Calculated properties

Compound  Space group  System  Method  Remark  Result
N<sub>3</sub>Nb<sub>4</sub>  I4/mmm  Zn<sub>Nb</sub>, most favorable crystallographically distinct site, rich conditions limited only by the pure elements or spontaneous vacancies, no other intermetallics or compounds included  r²SCAN  not checked against measurements  solution energy (Nb-rich, Zn from bulk Zn) 2.07 eV; solution energy (N-rich, Zn from bulk Zn) 0.44 eV
platinum dialuminide (PtAl<sub>2</sub>)  Fm-3m  Cu<sub>Pt</sub>, element-rich limits at μ<sub>i</sub> = μ<sub>i</sub>(pure element) or where a vacancy formation energy reaches zero, other compounds neglected  r²SCAN  not checked against measurements  solution energy (Pt-rich, Cu from bulk Cu) 2.27 eV; solution energy (Al-rich, Cu from bulk Cu) -0.63 eV
molybdenum monophosphide (MoP)  P-6m2  Pd<sub>i</sub>  PBEsol on r²SCAN geometries  not checked against measurements  solution energy (against bulk Pd) 5.04 eV
Ta2N  P-31m  Pt on N's site, the lowest of the inequivalent sites, rich limits set by the pure elements or spontaneous vacancies, ignoring other compounds  optB86b-vdW on r²SCAN geometries  not checked against measurements  solution energy (Ta-rich, Pt from bulk Pt) 4.37 eV; solution energy (N-rich, Pt from bulk Pt) 7.46 eV